When an O vacancy with 2 N in place of 2 O beside it near the interface of amorphous HfO2 on amorphous In2O3 (0.6 Å into the amorphous In2O3 from interface 1) is calculated with TASK (remark: one site in one model; a metastable level in HSE06; the glass itself may hold the carrier; a nearby site is lower; a lower state of another sort isn't counted; includes a wider rearrangement of the stack; an unsure charge correction; the same calculation in HSE06 missed its lab check), the +5/+4 CTL referenced to the VBM of amorphous In2O3 is 1.79 eV.